The (100) surface of AuGa2 (Fm-3m) was studied in r²SCAN, where its surface energy σ equals 0.86 J/m2.